Cu2InAlO4 in P-3m1 was studied in LDA, where its electron effective mass equals 0.53 m_e.